First-principles data

Formula	Symmetry	Case	Method	Remark	Result
Li2Lu2Pd2SiGe	R3m, rhombohedral	2 + 2 superlattice	r²SCAN	-	harmonic average of the effective mass of holes over crystal directions 0.211 m_e
LaFeAl3	Pm-3m, cubic	-	MACE-MPA-0 (machine-learned potential)	-	volume per atom 18.9 Å3/atom
delafossite AgInO2	R-3m, rhombohedral	-	mBEEF	doubtful	harmonic average of the effective mass of holes over crystal directions 1.371 m_e
Cu6InSn	P4/nmm	2 + 2 superlattice	r2SCAN+D3(BJ)	doubtful: it includes the strain energy of another functional's geometry	formation energy per atom 0.03 eV/atom
InBiTe2	R-3m, rhombohedral	-	PET-OMAD-S+D3(BJ) (machine-learned potential)	-	volume per atom 30.0 Å3/atom
HfV2P	Cmcm, orthorhombic	-	r²SCAN	-	volume per atom 14.8 Å3/atom
Zr2Si	I4/mcm, tetragonal	-	BLYP	-	average DOS within approximately ±0.4 eV of the Fermi level 0.621 states/eV per atom
Ru3Co2Cu	P3m1, trigonal	-	HSE	-	magnetization M 0.71 Bohr magnetons per atom
AgAuP2O4	Pm, monoclinic	2 + 2 superlattice	LDA	doubtful: it relaxed to a cell whose proportions differ from the given one's by over 8%	volume per atom 13.6 Å3/atom
HfZrNi2Si4	P4mm, tetragonal	-	HSE	-	calculated energy gap 0.00 eV
A15 V3Si	Pm-3n	-	HSE	-	average DOS within approximately ±0.4 eV of the Fermi level 0.978 states/eV per atom
YCu3AsP	P3m1, trigonal	1 + 1 superlattice	SCAN	-	average DOS within approximately ±0.4 eV of the Fermi level 0.091 states/eV per atom